Simulation summary

MnCoO₄ in #74 was studied in PBEsol+DMFT, where its largest persistent d-electron local moment in the paramagnet equals 2.916 μ_B and its largest instantaneous d-shell moment m_inst equals 3.137 μ_B.
Within DFT-HSE06, a neutral copper antisite on the titanium site (Cu_Ti) in TiMoCu in #129 (24-atom cell) is found to have an average DOS within approximately ±0.4 eV of the Fermi level of 0.459 states/eV per atom.
Pt5NiGe4 in Amm2 was studied in MACE-MPA-0 (machine-learned potential), where its Voigt–Reuss–Hill shear modulus equals 52.47 GPa, its Young's modulus (Voigt–Reuss–Hill average) equals 142.1 GPa, its Poisson's ratio (Hill) equals 0.354, its polycrystalline longitudinal elastic wave velocity v_l equals 4.104 km s⁻¹, its isotropic aggregate V_S equals 1.949 km s⁻¹ and its Debye temperature from elastic constants equals 259.4 K.
Within DFT-HSE06, CaCu₃Si₄O₁₂ in #204 is found to have a formation energy per atom of -2.14 eV atom⁻¹.
A (112̄0) slab of RbMgIrCl₆ in #149 (6.3 Å film) was studied in DFT-HSE06, where its nearest-neighbor distance averaged over all atoms equals 2.391 Å, its separation of the film's two opposite outermost atomic planes equals 5.905 Å and its minimum interatomic distance equals 2.245 Å.
A (100) slab of In₂GaP₂Sb in #119 (6.3 Å film) was studied in DFT-PBEsol (remark: doubtful), where its work function φ equals 4.70 eV.
VMo₃ in #225 was studied in DFT-HSE06, where its average DOS within approximately ±0.2 eV of the Fermi level equals 0.426 states/eV per atom and its Fermi-surface average of v_F equals 8.043 10⁵ m/s.
Within DFT-PBEsol, the (010) surface of V4Rh in C2/m (6.2 Å film) is found to have a specific surface energy of 2.92 J/m2.